Simulation summary

1. cleavage of the Ge-H bond in GeH(GeH3)F-H (Ge cluster model) by aqueous OH⁻, explicit solvation by 3 further H2O, 1 mol dm⁻³ etchant, by an associative mechanism: ωB97M-V/SMD//B3LYP-D4 (remark: this method missed its lab check; no saddle was found, so a constrained structure stands in for it) ΔG‡(TS2) with respect to the separated reactants for Ge–H bond scission at 25 °C 94.6 kJ/mol
2. aqueous cleavage of the Si-O bond of Si(CH=CH2)(OH)2-OSiH3 (a cluster model of a low-k film or a silane's monolayer) by water (helped by H3PO4), explicit solvation by 3 further H2O, 1 mol dm⁻³ etchant, by an associative mechanism: r2SCAN-D4/SMD//B3LYP-D4 (remark: this method missed its lab check; in ωB97M-V/SMD it lies below a neighboring minimum, so is no barrier from that side) ΔG(separated reactants → TS2) at 25 °C (H transfer) 67.1 kJ/mol